{"compound": "O vacancy near the amorphous HfO2/amorphous In2O3 interface", "system": "d = 6.5 Å from interface 2 into a-In2O3, local coordination 4 × In", "method": "HSE06 hybrid DFT", "remark": "one site in one model; a metastable level; the glass itself may hold the carrier; not converged with the cell's size; this method missed its lab check; includes rebonding", "optical (vertical) transition level ε_opt(+1→0) with respect to the valence band maximum of amorphous In2O3 [eV]": 2.67, "Franck-Condon relaxation energy in charge state 0 after the vertical transition from +1 [eV]": 0.66, "optical (vertical) transition level ε_opt(0→+1) with respect to the valence band maximum of amorphous In2O3 [eV]": 0.67, "Franck-Condon relaxation energy in charge state +1 after the vertical transition from 0 [eV]": 1.34, "total mass-weighted displacement, +1/0 [amu^½ Å]": 23.2}